compound; space group; functional; remark; surface energy γ [J m⁻²]
(11-1)-oriented O15 Pt2 V8 surface; C2/c, monoclinic; r2SCAN; perhaps lowered by a distortion; 0.9